First-principles data

| Formula | Symmetry | Method | Remark | Magnetic moment per atom [μB/atom] |
|---|---|---|---|---|
| LaRe₄Zr | No. 164 | GGA-PBE | - | 0.00 |
| BaI₄Sn | No. 12 | HSE06+D3 | - | 0.00 |
| ordered Ba₀.₇₅Ca₀.₂₅Tb₂PdO₅ | No. 87 | r²SCAN | 4f moments left out | 0.00 |
| PtTh | No. 63 | r2SCAN+rVV10 | - | 0.00 |
| FeNbSi | No. 62 | r²SCAN | - | 0.00 |
| AsBe₄GaTe₄ | No. 44 | r2SCAN+rVV10 | - | 0.00 |
| Cl₂S₂Zn₃ | No. 5 | r²SCAN | - | 0.00 |
| L12 Ir₃Zr | No. 221 | r²SCAN | - | 0.00 |
| Ca₆InO₂Sb | No. 225 | r²SCAN | - | 0.00 |
| Ti2Ni2SnSb | R3m | r2SCAN+rVV10 | - | 0.00 |
| IrSr₂ | No. 164 | GGA-PBE | - | 0.00 |
| CsCu₄S₃ | No. 123 | GGA-PBE | - | 0.00 |
| Cu₄Er₃Ge₄ | No. 71 | r²SCAN | 4f moments left out | 0.00 |
| Mg₂Pm | No. 227 | r²SCAN | 4f moments left out | 0.00 |
| As₂Fe₂Tl | No. 63 | r²SCAN | - | 0.00 |
| BeO₂Zn | No. 122 | r²SCAN | - | 0.00 |
| H₂NaO₄V | No. 43 | r²SCAN | - | 0.00 |
| BeSe₂Zn | No. 33 | r2SCAN+rVV10 | - | 0.00 |
| ordered Na₀.₅Li₀.₅HfGe | No. 115 | GGA-PBE | - | 0.00 |
| C₂CoTh | No. 38 | r²SCAN | - | 0.00 |
| lithium zinc silicate | No. 7 | r²SCAN | - | 0.00 |
| AgInMg₂Te₄ | No. 7 | r²SCAN | - | 0.00 |
| Cu₃P₄Ti₂ | No. 6 | r²SCAN | - | 0.00 |
| Ag₂Se₄W | No. 121 | vdW-DF-cx | - | 0.00 |